First-principles data

Crystal	Symmetry	Case	Method	Remark	Result
Mg2PdIn2	P4mm, No. 99	wavelength: 633, thickness: 10	r2SCAN	-	smallest principal plasma frequency ħω_p 5.39 eV; intermediate-to-maximum principal plasma frequency ratio 1; reflectance at 633 nm 84 %; plasmonic quality factor −ε_1/ε_2 at 633 nm 1.71; L* 93; colour coordinate a* 0.00
RbAuC4	Fmmm, No. 69	-	r2SCAN+rVV10, from the optical spectrum	-	plasma frequency of the conduction electrons 3.63 eV
Cs4CdP2	C2/m, No. 12	-	r2SCAN+rVV10	-	volumetric mass density 3.84 g cm⁻³; formation energy ΔE_cp relative to the most competing phases 60 meV per atom; cohesive energy of the solid 2.06 eV per atom
Bi2Sn2Te5	P-3m1, No. 164	-	r2SCAN	-	average volume per atom 34.7 Å³/atom
La2SnS5	Pbam, No. 55	-	r2SCAN+rVV10	-	electron DOS mass 0.19 m_e; electron effective mass in the lightest direction 0.19 m_e; maximum directional electron effective mass 0.21 m_e; CB to CB+1 separation ΔE at the CBM k-point 0.92 eV; hole DOS mass 1.21 m_e; effective hole mass m_h* along the direction of smallest mass 0.48 m_e
tetragonal SrTiO3	-	-	r2SCAN with independent particles and HSE06's gap, where absorption reaches 1 per μm	0.34 eV above the gap	photon energy at which the absorption coefficient reaches 1 μm⁻¹ 3.72 eV
NaZr2Te3	R3m	-	PBEsol	-	average volume per atom 25.5 Å³/atom
SrCaPt	F-43m, No. 216	-	PBEsol	-	ρ(300 K) 17.4 μΩ-cm